- rutile GeO<sub>2</sub> (P4<sub>2</sub>/mnm, no. 136), germanium-site iridium: hybrid DFT (HSE06) upper limit of the stable charge-state range 1 e, lowest charge state that is stable -1 e
- zinc-blende SiGe, silicon-site iridium, an ordered alloy, net spin 1 μB at charge 0 and 0 μB at charge -1: DFT (r2SCAN) (remark: the same atoms are lower as another defect; the spin is unsure; the carrier changes its orbital on the way; such barriers missed their lab check, and real ones can be far lower) E<sub>b</sub>,n (classical, CC diagram, q = 0 before capture) 0.01 eV, Marcus barrier for electron capture in charge state 0 0.01 eV, Marcus barrier height for hole trapping at the defect with charge -1 0.64 eV
- tin substituting for indium near the interface of amorphous Al<sub>2</sub>O<sub>3</sub> on amorphous In<sub>3</sub>GaZn<sub>2</sub>O<sub>8</sub>, 2.4 Å into the amorphous In3GaZn2O8 from interface 1, at a site bonded to 5 O: DFT (r2SCAN) (remark: one site in one model; shallow levels aren't counted) stable charge state across the a-In<sub>3</sub>GaZn<sub>2</sub>O<sub>8</sub> band gap 1 e
- single adatom of Co on Cu(111) with one quarter of its top-layer sites taken by Zn: transition-state theory on RPBE with r2SCAN+rVV10's prefactor (remark: not checked against measurements; the added element's arrangement is assumed) site-to-site jump frequency per path along the easiest direction at 25 °C 6.6e+08 s⁻¹, site-to-site jump frequency per path along the easiest direction at 100 °C 3.4e+09 s⁻¹, site-to-site jump frequency per path along the easiest direction at 250 °C 2.1e+10 s⁻¹, site-to-site jump frequency per path along the easiest direction at 400 °C 6e+10 s⁻¹
- mixed H/I-terminated Si(110), made from the one-H-per-top-Si-atom surface by replacing 0.8 H per nm² with I, 1.25 nm² cell: r2SCAN+rVV10 mean Bader charge before modification of surface Si bonded to 1 I of the added atoms 0.67 e, mean Bader charge of surface Si bonded to 1 added I, after modification 0.25 e, starting mean length of the surviving Si–Si back bonds at surface Si to which 1 added I will be bonded 2.346 Å, final mean length of surviving Si–Si back bonds at surface Si coordinated by 1 added I 2.344 Å
- vacuum-separated ZrO<sub>2</sub> (111) slab containing 5 cation planes and constructed from the non-centrosymmetric orthorhombic structure (space group Pca2_1), polar axis c, with 1 × (3 O replaced by 2 N) on each face per 46 Å² cell: r2SCAN+rVV10 (remark: not checked against measurements; the k-mesh can miss a band edge) bulk-referenced electron affinity (positive polarization face) 1.60 eV
- reaction WO2Cl2(g) + 1/4 (CH3)3CNH2(g) → W(s) + CO2(g) + 2 HCl(g) + 1/4 NH3(g): optB88-vdW//rev-vdW-DF2 (remark: this method missed its lab check, putting depositions too far uphill) ΔE<sub>rxn</sub> (electronic) 2.37 eV, Δ<sub>r</sub>G at 200 °C, p<sub>i</sub> = 1 bar for every gas 0.99 eV, Δ<sub>r</sub>G at 300 °C, p<sub>i</sub> = 1 bar for every gas 0.74 eV, Δ<sub>r</sub>G at 400 °C, p<sub>i</sub> = 1 bar for every gas 0.49 eV
- C<sub>2</sub>H<sub>4</sub> on Ge(100)-(2×1) with each dimer atom capped by a single H, coverage 0.78 per nm², intact: r2SCAN+rVV10 (remark: at best metastable, as a reacted form is lower in r2SCAN+rVV10) shortest non-bonded adsorbate H to surface Ge distance 3.34 Å, largest C-H bond length change upon adsorption 0.002 Å, largest change in d(C–C) from the free to the adsorbed molecule 0.000 Å